Q: What does DFT (r2SCAN) give for rock salt titanium nitride?
A: The elastic shear modulus is 203 GPa and the E is 495 GPa.
In experiments on TiN (Fm-3m), the shear modulus is 192 GPa (cubic) and the Young's modulus is 450 GPa (298 K).

Q: What does DFT (r2SCAN) give for Ca₂Ni₂Cu (space group #71)?
A: The elastic shear modulus is 32 GPa and the E is 84 GPa.

Task: estimate the DFT (r2SCAN) result for NiTi3S6 (space group R-3).
Answer: elastic shear modulus 52 GPa and E 123 GPa

Task: estimate the r2SCAN+rVV10 result for LiRhTe2 (space group P-3m1).
Answer: elastic shear modulus 32 GPa and E 79 GPa